First-principles data

When substitutional H on an O site (H_O) in amorphous InGaZnO4 quenched at 270 K/ps (mean over 4 sites with 2 In + 1 Ga around the site) is calculated with DFT-HSE06 (remark: a learned potential made the glass; not checked against measurements; the RPA puts such levels lower in energy; leaves out sites that trap nothing; some of its traps are shallow in r2SCAN, and may ionise in a larger cell), the (+/−) thermodynamic transition level below the conduction band edge is -0.45 eV and the CTL (+1/-1) depth from the CBM, including any downhill hop at each charge is -0.53 eV.